Within PBEsol, Be2CdSeTe3Zn(010) [Cm] (10.3 Å film) is found to have an E_vac − E_CBM of 3.58 eV.

Within HSE06, a two-dimensional crystal of Bi2GeSb2SnTe8 (remark: doubtful) is found to have an E_vac − E_CBM of 4.22 eV.